Simulation summary

compound	method	result
TaTe$_4$ (110) [P4/mcc] grown on La$_2$O$_3$ (110) [Ia-3]	r2SCAN+rVV10	minimum distance across the interface d$_{min}$ 1.99 Å; interface dipole barrier 0.38 eV
BP (111)B [F-43m] on top of Ca$_2$SnO$_4$ (010) [Pbam]	r2SCAN+rVV10 with HSE06 band edges	valence-band edge of BP above that of Ca$_2$SnO$_4$ 3.24 eV; conduction-band edge of BP above that of Ca$_2$SnO$_4$ 0.72 eV
KPrO$_2$ (10-14) [R-3m] grown on Sr$_2$B$_2$O$_5$ (001) [P2$_1$/c]	r2SCAN+rVV10	interface separation energy 1.00 J/m^2; minimum distance across the interface d$_{min}$ 2.51 Å; interface dipole barrier -0.33 eV
Fm-3m TiN(100) on Fm-3m NiSi2(110)	r2SCAN+rVV10	interface separation energy 1.50 J/m^2; minimum distance across the interface d$_{min}$ 2.72 Å; contact potential -1.83 eV